DFT results

formula  space group  method  result
MoCa3O6  R-3c  r²SCAN+U  calculated band gap 2.83 eV
Y6Ge4SiTe  Pmmn  r²SCAN  density ρ 5.58 g/cm³; decomposition energy (negative if stable) 48 meV per atom; E_coh per atom 4.99 eV/atom; D(E_F) 0.38 per eV per atom